Simulation summary

TiP-type ZrAs | DFT-r2SCAN | root mean square atomic displacement (Zr, ∥ c, 298 K) 0.064 Å | rms vibrational amplitude of zirconium in a direction perpendicular to c at 298 K 0.074 Å | root mean square atomic displacement (As, ∥ c, 298 K) 0.068 Å | rms vibrational amplitude of arsenic in a direction perpendicular to c at 298 K 0.068 Å
ZnS (space group P3m1, no. 156), hole transport | r2SCAN+SOC | Seebeck coefficient S at T = 900 K and doping concentration 1e+18 cm⁻³ 723 μV K⁻¹ | Seebeck coefficient S at T = 900 K and doping concentration 1e+19 cm⁻³ 525 μV K⁻¹ | Seebeck coefficient S at T = 900 K and doping concentration 1e+20 cm⁻³ 330 μV K⁻¹ | Seebeck coefficient S at T = 900 K and doping concentration 1e+21 cm⁻³ 151 μV K⁻¹